Computed values

Q: What does rev-vdW-DF2//r²SCAN+rVV10 give for the reaction Ru(dmbd)(CO)2* + H2 → Ru(dmbd)(CO)2(H2) (which leaves the surface) on OH-terminated amorphous HfO2 (6.7 groups/nm²) bearing Ru(dmbd)(CO)2* formed from Ru(dmbd)(CO)3 by CO elimination (1.19 nm² cell) (remark: not checked against measurements; one patch of a glass that a learned potential made; the precursor's own reaction is doubtful)?
A: The E_a from the adsorbed state is 0.64 eV, the ΔE_rxn (separated reactants → adsorbed products) is 0.02 eV and the byproduct desorption energy, E_des is 0.65 eV.

Task: estimate the transition-state theory on r²SCAN+rVV10 result for the reaction [C4H9S]* + Y(MeCp)3 → MeCp* + [C4H9S]Y(MeCp)2 (Y(MeCp)3 = tris(methylcyclopentadienyl)yttrium) at a full inhibitor layer of butanethiol (bound by BuSH → C4H9S* + ½ H2; 5.6 per nm²) on bare TiN(100) (1.78 nm² cell, gas at 10 Pa) (remark: not checked against measurements; an inhibitor lifts off the surface, over an unknown barrier; from a constrained structure, not a true saddle; its electronic state is in doubt; the final products' energy is unknown; the reference layer relaxed to a lower form; with estimated vibrations).
Answer: lg(r_net / s⁻¹) per site, competing pathways excluded, T = 150 °C -53.1, lg(r_net / s⁻¹) per site, competing pathways excluded, T = 250 °C -43.1 and lg(r_net / s⁻¹) per site, competing pathways excluded, T = 350 °C -36.3